Formula & Symmetry & Case & Functional & Remark & Result \\
\hline
BaSb₈ & P1̄, #2 & (011) surface plane & r2SCAN meta-GGA & - & surface energy 0.3 J/m2 \\
InIr2O6 & P21/m & - & time-dependent r2SCAN & - & main peak of electron energy loss by TDDFT 29.8 eV \\
Ce₄LiS₅ & I4/m, #87 & element: Li & PBEsol, harmonic & relaxed again to a volume 9% smaller than its try's & lowest optical phonon at Γ (negative if imaginary) by PBEsol 87 cm⁻¹; highest phonon at Γ without the LO shift by PBEsol 289 cm⁻¹; lowest phonon among the waves that double the cell (negative if imaginary) by PBEsol 49 cm⁻¹; most imaginary phonon (negative, or 0 if there is none) by PBEsol 0 cm⁻¹; top of the phonon spectrum by PBEsol 291 cm⁻¹; mean phonon frequency by PBEsol 185 cm⁻¹ \\
CuGa₃Sc₂ & Pmm2, #25 & - & r2SCAN, for the best-conducting or the mean polarisation & above a zero of ε1 at 2.66 eV that is too damped to count & energy of the lowest plasmon for the best-conducting or the mean polarisation 14.41 eV \\
Ta4NbB6 & Cmmm & - & r2SCAN meta-GGA & - & shear modulus 227 GPa; Young's modulus 545 GPa \\
O3-NaO₂Sc & - & - & G₀W₀@r2SCAN & - & theoretical excess of the least direct gap over the band gap by G0W0, before the exciton 0.70 eV \\
2H-S₂Ta & - & - & r2SCAN meta-GGA & - & contrast of the reflectance between polarisations at 633 nm 10 points \\
In₂Sb₂Te₅ & P3̄m1, #164 & - & r2SCAN+rVV10 & - & volume 32 Å³/atom \\